According to GGA-PBEsol, TaNbN2 [Cm, monoclinic] (uniaxial strain ε = -1.2% along [001]) has a density of states within about 0.4 eV of the Fermi level of 0.133 states/eV per atom, an energy relative to the unstrained cell of 2.243 meV/atom and a uniaxial stress, positive in tension of -5.237 GPa. At the PET-MAD-S 1.6 (machine-learned potential) level, Ge2BiSb3Te8 [R3m, rhombohedral] shows a shear modulus (Hill average) of 14.25 GPa, a Young's modulus (Hill average) of 38.61 GPa, an elastic constant C11 of 65.17 GPa, an elastic constant C12 of 30.07 GPa, an elastic constant C13 of 37.74 GPa and an elastic constant C33 of 57.98 GPa.